PBEsol ΔSCF on r2SCAN geometries gives P incorporated on the Se sublattice complexed with the H interstitial (P_Se–H_i) in 2H-WSe2 (space group P6_3/mmc, No. 194) (2H polytype, at the measured lattice, charge 0, atom: Se with 3 W at 2.52 to 2.53 Å, 4.5 Å from the defect) (remark: such values missed their lab check, which had only other elements) a core-level Se 3d binding-energy shift (relative to the perfect crystal) of -0.04 eV.